Formula, Space group, Case, Method, Remark, Result
P2 Sb1 Se6 Tl1, "P2_1, #4", "Br substituting for Se, Wyckoff position 2a (0.34, 0.41, 0.99)", r2SCAN+rVV10 with HSE06 band edges, -, transition level above valence band (+1/-1) 0.99 eV; transition level below conduction band (+1/-1) 1.08 eV
monoclinic ZrO2, -, Mg substituting for Zr neighboring Si substituting for Zr, r2SCAN meta-GGA, some electrons of Mg_Zr–Si_Zr(-3) may be the host's own, transition level above valence band (-2/-3) 4.21 eV
CaAl2Si2-type BaMg2As2, -, C substituting for As, r2SCAN+rVV10 with HSE06 band edges, -, transition level above valence band (0/-1) 0.56 eV; transition level below conduction band (0/-1) 1.11 eV
Ba2 Ge1, "Pnma, #62", "La substituting for Ba, crystallographic site 4c, frac. coords. [0.15, 0.25, 0.58]", HSE06 hybrid DFT, further charges may be stable, transition level above valence band (+1/0) 0.31 eV; transition level below conduction band (+1/0) 0.00 eV
K4 O4 Sn1, "P-1, #2", O self-interstitial, r2SCAN with HSE06 band edges, -, transition level above valence band (+1/0) 0.65 eV; transition level below conduction band (+1/0) 3.36 eV; transition level above valence band (0/-1) 2.29 eV; transition level below conduction band (0/-1) 1.72 eV; transition level above valence band (-1/-2) 3.39 eV; transition level below conduction band (-1/-2) 0.62 eV
Ca1 Ge1 Mg3 N4, "Cm, #8", La substituting for Ca, r2SCAN with HSE06 band edges, -, transition level above valence band (+1/0) 2.30 eV; transition level below conduction band (+1/0) 0.02 eV
Te1 Zn1, "F-43m, #216", P substituting for Te neighboring the H interstitial, r2SCAN meta-GGA, -, transition level above valence band (0/-2) 1.58 eV
Hf1 Mo2 O8, "P-31c, #163", "F substituting for O, 12i position, fractional coordinates 0.05, 0.36, 0.8", HSE06 hybrid DFT, -, transition level above valence band (+1/0) 3.71 eV; transition level below conduction band (+1/0) 0.95 eV
I3 Na1 O8, "P-4, #81", "Mg substituting for Na, crystallographic site 1c, frac. coords. [0.5, 0.5, 0]", r2SCAN with HSE06 band edges, -, transition level above valence band (+1/-1) 2.71 eV; transition level below conduction band (+1/-1) 1.94 eV
marcasite-type FeP2, "Pnnm, #58", C substituting for P, r2SCAN with HSE06 band edges, further charges may be stable, transition level above valence band (+2/0) 0.77 eV; transition level below conduction band (+2/0) 0.80 eV; transition level above valence band (0/-1) 0.96 eV; transition level below conduction band (0/-1) 0.61 eV
P6 Sb4 Se18, "P2_1/c, #14", "Br substituting for Se, at (0.43, 0.14, 0.38) on a 4e lattice site", r2SCAN+rVV10 with HSE06 band edges, -, transition level above valence band (+1/-1) 1.29 eV; transition level below conduction band (+1/-1) 0.78 eV
Ga1 N1 O2 Zn2, "Cmc2_1, #36", Zn monovacancy, r2SCAN with HSE06 band edges, -, transition level above valence band (-1/-2) 2.37 eV; transition level below conduction band (-1/-2) 0.27 eV